First-principles data

compound; space group; system; theory; remark; formation enthalpy [eV per atom]
MnOsPtGa; F-43m; -; DFT-PBE; not the ground state; -0.17
tetragonal RuTiO4; P-421m, #113; -; DFT-r2SCAN; -; -2.19
In2SeS; -; two-dimensional structure; DFT-PBEsol; -; -0.50
cubic TaTlPb2O6; Fm-3m, #225; -; DFT-PBE; -; -1.50